First-principles data

[r²SCAN] PrZn2 (Imma): average self-force constant of Pr = 74 N/m, average self-force constant of Zn = 65 N/m
[r2SCAN + spin-orbit coupling] AgIn2AsTe2 (I-4m2), electrons in the conduction band (remark: The undoped crystal's own electrons and holes change the coefficient by 10 μV/K or more up to 10¹⁸ per cm³ at 600 K and up to 10¹⁹ at 900 K, and the second set's often at heavier doping and lower temperature too. Those values hang on the gap, and on giving electrons and holes the same relaxation time. r2SCAN usually makes a gap too narrow. HSE06 gives these bands a gap of 0.34 eV): 300 K Seebeck coefficient when doped to 1e+18 carriers per cubic centimeter = -91 μV K⁻¹, 300 K Seebeck coefficient when doped to 1e+19 carriers per cubic centimeter = -43 μV K⁻¹